Computed values

| Crystal | Symmetry | System | Functional | Workfunction [eV] | experiment |
|---|---|---|---|---|---|
| La5Ru2 | C2/c, #15 | (001) facet, La termination above La and Ru | DFT-r2SCAN | 2.4 | - |
| holmium hexaboride (HoB6) | Pm-3m, #221 | (111) facet, 3 B termination above Ho | DFT-r2SCAN | 4.2 | HoB6 (Pm-3m): work function 3.42 eV (Richardson constant 13.9 A/cm2K2) |
| Y3Ge7 | Cmmm | (001) surface, ending in 5 Ge over Y3Ge2 | DFT-r2SCAN | 4.8 | - |
| Fe6GaMn | P-6m2, #187 | (10-10) facet, MnFe termination above 2 Fe | DFT-r2SCAN | 4.4 | - |
| tetragonal strontium iron molybdenum oxide | I4/m, #87 | (100) facet, a half-occupied layer of O termination above a half-occupied layer of O and Sr2FeMoO2 | DFT-r2SCAN | 3.9 | - |
| antiperovskite Ba3SnO | Pm-3m | (100) surface, ending in Ba2O over BaSn | r2SCAN+rVV10 | 2.6 | - |
| AlGaLaZn2 | Imm2, #44 | (112) facet, Zn termination above LaZnAl | DFT-r2SCAN | 3.6 | - |
| L12 Fe3Al | Pm-3m | (110) surface, ending in half a plane of Fe over FeAl | DFT-r2SCAN | 4.2 | - |
| L12 Pd3Sc | - | (110) facet, a half-occupied layer of Pd termination above ScPd | DFT-r2SCAN | 4.2 | - |
| Co5Ga6 | Immm, #71 | (101) facet, 2 Ga termination above 2 Co, 2 Ga and 2 Co | DFT-r2SCAN | 4.4 | - |
| Nb11Ta | Immm, #71 | (011) facet, Nb termination above Nb, Nb, Nb, Nb and Ta | DFT-r2SCAN | 3.7 | - |
| Mg2NSc6 | Fm-3m, #225 | (100) facet, Sc2Mg2 termination above Sc4N | DFT-r2SCAN | 3.1 | - |
| palladium triphosphide (PdP3) | Im-3, #204 | (211) facet, P termination above P and 2 Pd | DFT-r2SCAN | 4.7 | - |
| Si4Ti5 | P41212, #92 | (110) facet, a half-occupied layer of Ti termination above 2 Si | DFT-r2SCAN | 3.6 | - |
| Th3P4-type La3Te4 | - | (211) facet, Te termination above La | r2SCAN+rVV10 | 3.4 | - |
| Co2InTb | Pmma, #51 | (101) facet, Tb termination above Co | DFT-r2SCAN | 3.1 | - |
| Sc7Si2Te2 | Imm2, #44 | (001) facet, Te termination above 2 Sc | DFT-r2SCAN | 3.6 | - |
| AlNi2O4 | Fd-3m, #227 | (100) facet, Ni2O4 termination above Al | DFT-r2SCAN | 5.6 | - |
| Co2HoIn | Pmma, #51 | (101) facet, Ho termination above Co | DFT-r2SCAN | 3.2 | - |
| ScMgAu2Si2 | P-6m2 | (0001) surface, ending in Mg over Au | DFT-r2SCAN | 3.2 | - |
| MgCu2-type Zn2Zr | - | (100) facet, Zr termination above 2 Zn | DFT-r2SCAN | 3.2 | - |
| InPt2Pu2 | P4/mbm, #127 | (201) facet, Pt termination above Pu | DFT-r2SCAN | 3.3 | - |
| NiSn6Tm2 | Cmmm, #65 | (110) facet, Sn termination above Ni | DFT-r2SCAN | 4.5 | - |
| Ag2Si2Tb | I4/mmm, #139 | (001) facet, 2 Ag termination above Si | DFT-r2SCAN | 4.3 | - |